Simulation summary

Crystal; Symmetry; Case; measured; Functional; Result
Ti4Co7Ge6; Im-3m, no. 229; Sb incorporated on the Ge sublattice, 16.7% Sb; -; r2SCAN; N(E) within ~0.4 eV of EF 0.862 states/eV per atom
B1 ThC; -; B incorporated on the C sublattice, 1 in 16; -; PBEsol; N(E) within ~0.4 eV of EF 0.555 states/eV per atom
Ru7Ge2Si5; P4/mmm, no. 123; Al incorporated on the Si sublattice (site 2 of 3), 10% Al; -; r2SCAN; N(E) within ~0.4 eV of EF 0.157 states/eV per atom
Fe5Ge3; Im-3m, no. 229; -; Fe5Ge3 (B8_2, P63/mmc): ordered moment = 1.9 μB (for Fe, 0 K, 2d site); r2SCAN; "N(E) within ~0.4 eV of EF 0.805 states/eV per atom; spin polarisation near the Fermi level -50.99 %; maximum local spin moment 2.855 μB"